DFT-r2SCAN run on perovskite YCrO3, (100) face, thickness t = 8.4 Å (remark: not the ground state) finished: magnetization M = 0.60 Bohr magnetons per atom